Calculated properties

At the G0W0@ωB97X-D3(BJ)//ωB97X-D3(BJ) level, gaseous Co(acac)(C4H6) (name: (acetylacetonato)(butadiene)cobalt) (remark: not checked against measurements; spin-contaminated) shows a binding energy of occupied level 25 counted down from the HOMO, degenerate levels counted once of 14.4 eV, a binding energy of occupied level 26 counted down from the HOMO, degenerate levels counted once of 14.4 eV, a binding energy of occupied level 27 counted down from the HOMO, degenerate levels counted once of 14.9 eV, a binding energy of occupied level 28 counted down from the HOMO, degenerate levels counted once of 15.1 eV, a binding energy of occupied level 29 counted down from the HOMO, degenerate levels counted once of 15.2 eV and a binding energy of occupied level 30 counted down from the HOMO, degenerate levels counted once of 15.9 eV.